DFT results

PbCaHf2O6 [P4/mmm] by DFT (r2SCAN) → computed VBM–CBM gap 3.8 eV
N<sub>2</sub>VW [P-6m2] by DFT-PBEsol → computed VBM–CBM gap 0.0 eV
AlScO3 [Pnma] by SCAN → computed VBM–CBM gap 3.8 eV
CdSiSb2 [R3m], on the lattice of PbSiSb2 by DFT (LDA) → computed VBM–CBM gap 0.0 eV
Ge<sub>7</sub>Se<sub>8</sub>Sn [Cm] by GLLB-SC → computed VBM–CBM gap 1.5 eV
CuN<sub>2</sub>RbV [P-4m2] by DFT (LDA) → computed VBM–CBM gap 0.0 eV
Cs2Se [P63/mmc], at 1 GPa by GW (G0W0 from PBEsol) → computed VBM–CBM gap 3.4 eV
α-alumina [R-3c] by hybrid DFT (HSE06) → computed VBM–CBM gap 8.0 eV; vs expt.: band gap 8.7 eV (α, single crystal)
Si5GeN8 [Pm], +2% biaxial strain in the (001) plane by PBE+D3 → computed VBM–CBM gap 3.6 eV
SnTiO2Se [Pmm2] by DFT (LDA) → computed VBM–CBM gap 0.0 eV
InGaP2 [P3m1], P3m1 order with 38% unlike pairs by HSE06@PBE → computed VBM–CBM gap 1.5 eV; vs expt.: InGaP2 (phase not stated): band gap 1.8 eV
Cr<sub>2</sub>MoN<sub>4</sub>Ti [Pmm2] by DFT (r2SCAN) → computed VBM–CBM gap 0.0 eV
HfN<sub>6</sub>Ti<sub>2</sub>Zr<sub>3</sub> [P-3m1], uniaxially strained by +2% along [11-20] by DFT-PBEsol → computed VBM–CBM gap 0.0 eV
gallium nitride [P6<sub>3</sub>/mmc], 1.5 GPa by HSEsol → computed VBM–CBM gap 2.3 eV; vs expt.: GaN (P63mc) at ambient pressure: band gap 3.39 eV (300 K)
GaInO3 [Cm] by RPBE → computed VBM–CBM gap 1.3 eV; vs expt.: GaInO3 (β-Ga2O3 type, C2/m): band gap 3.3 eV (approximate)
In2GaAlP4 [R3m], on the lattice of In2GaAlAs4 by DFT-PBEsol → computed VBM–CBM gap 0.4 eV; vs expt.: unstrained Al0.25Ga0.25In0.5P (alloy, F-43m): band gap 2.25 eV (disordered alloy, at direct-indirect crossover composition)